DFT results

formula, symmetry, functional, result
FrK2H3, P-3m1, r²SCAN+rVV10, nearest neighbours (K–H) 2.85 Å; nearest neighbours (Fr–H) 3.14 Å
C4H20MnN2O10S2, P-1, r²SCAN+U+rVV10, nearest neighbours (H–O) 0.98 Å; nearest neighbours (N–H) 1.05 Å; nearest neighbours (H–C) 1.09 Å; nearest neighbours (O–S) 1.54 Å; nearest neighbours (Mn–O) 2.17 Å
monoclinic MgCd₂WO₆, No. 14, DFT-r2SCAN, nearest neighbours (W–O) 1.92 Å; nearest neighbours (Mg–O) 2.07 Å; nearest neighbours (Cd–O) 2.25 Å
monoclinic SrIBr₂, No. 12, r²SCAN+rVV10, nearest neighbours (I–I) 2.72 Å; nearest neighbours (Sr–Br) 3.05 Å
monoclinic Sr₃Ca₅Mn₇FeO₂₄, No. 8, r²SCAN+U, nearest neighbours (Mn–O) 1.87 Å; nearest neighbours (Fe–O) 1.88 Å; nearest neighbours (Ca–O) 2.34 Å; nearest neighbours (Sr–O) 2.53 Å
tetragonal BaAg₂SbAs, No. 129, r²SCAN+rVV10, nearest neighbours (Ag–As) 2.67 Å; nearest neighbours (Ag–Sb) 2.77 Å; nearest neighbours (Ba–As) 3.52 Å
tetragonal Ni₆AlGe, No. 123, DFT-r2SCAN, nearest neighbours (Ni–Al) 2.49 Å; nearest neighbours (Ni–Ni) 2.49 Å; nearest neighbours (Ni–Ge) 2.50 Å
hexagonal La₂Pd₆Si₃, No. 189, DFT-r2SCAN, nearest neighbours (Pd–Si) 2.44 Å; nearest neighbours (La–Pd) 3.01 Å